First-principles data

Si2CO6 [C222] / MACE-MPA-0+D3(BJ) (machine-learned potential) (remark: without LO-TO splitting) / ω_max(Γ): 1221 cm^-1
cubic Laves phase HfW2 / DFT (LDA) (remark: without LO-TO splitting) / ω_max(Γ): 283 cm^-1